Benchmark for SnP2O3Cl8 (P-1)

### Density
| source | value | notes |
|---|---|---|
| experiment | 2.52 g/cm³ | single crystal, X-ray density, X-ray diffraction |
| r2SCAN+rVV10 | 2.63 g/cm³ | calculated |